Computed values

1. a-InGaO (In:Ga = 1:2), O atom (bonded to 1 In and 2 Ga; 2.86 Å from the defect) at interstitial H (charge -1; as H on metal; nearest metals Ga at 1.6 Å, Ga at 2.2 Å, Ga at 2.6 Å, In at 2.8 Å and Ga at 3.1 Å): LAK on r2SCAN geometries (remark: such values missed their lab check; a learned potential made the glass; usually not the lowest form at this charge) quadrupole coupling C_Q of ¹⁷O 3.94 MHz
2. gaseous SbFCl2, name: dichlorofluoroantimony: binary-encounter-Bethe (BEB) theory on Hartree-Fock orbitals with an ωB97M-V threshold (remark: this method missed its lab check) peak total electron-impact ionization cross section 10.4 Å²
3. the reaction Ir(MeCp)(cod)* → Ir(MeCp)* + cod* on Ir(211) precovered with 7.7 O per nm², 1.82 nm² cell, cod: 1,5-cyclooctadiene: harmonic transition-state theory on RPBE//rev-vdW-DF2 (remark: an adsorbed state may be short-lived; DFT didn't follow the whole path; may be too fast, as any rise to the separated fragments isn't counted) log10 of the forward rate constant in s⁻¹ (200 °C) 3.0, log10 of the forward rate constant in s⁻¹ (300 °C) 4.8, log10 of the forward rate constant in s⁻¹ (400 °C) 6.1
4. zinc-blende CdTe [F-43m], Ge on Cd's site, in its lowest form at each charge: HSE06 (remark: not checked against measurements) transition level above valence band (+2/+1) 0.52 eV, pressure coefficient of the transition level's height above the valence band (+2/+1) -13 meV/GPa, pressure coefficient of the transition level's depth below the conduction band (+2/+1) 99 meV/GPa